Calculated properties

Q: What does PBE0-D3(BJ)//ωB97X-D3(BJ) give for the gas-phase dissociative ionization e⁻ + MoCl5(NMe3) → MoCl5 + NMe3⁺ + 2 e⁻ (remark: not checked against measurements)?
A: The thermochemical threshold energy at 0 K is 8.42 eV.

Q: What does B2GP-PLYP-D3(BJ)//ωB97X-D3(BJ) give for the gas-phase ion-pair formation e⁻ + Ni(CO)(PMe3) → Ni(PMe3)⁻ (as loosely held pieces) + CO⁺ + e⁻ (remark: not checked against measurements; the double hybrid and the other functionals disagree)?
A: The thermochemical threshold energy at 0 K is 17.75 eV.

Task: estimate the ωB97M-V//ωB97X-D3(BJ) result for the gas-phase ion-pair formation e⁻ + InCl2(OMe) → InCl(OMe)⁺ + Cl⁻ + e⁻ (remark: not checked against measurements).
Answer: thermochemical threshold energy at 0 K 7.92 eV

Q: What does B2GP-PLYP-D3(BJ)//ωB97X-D3(BJ) give for H atom elimination from CF3CH2CF3 upon gas-phase electron capture to leave the CF3CHCF3⁻ anion (parent molecule: 1,1,1,3,3,3-hexafluoropropane) (remark: not checked against measurements)?
A: The thermochemical threshold energy at 0 K is 1.85 eV.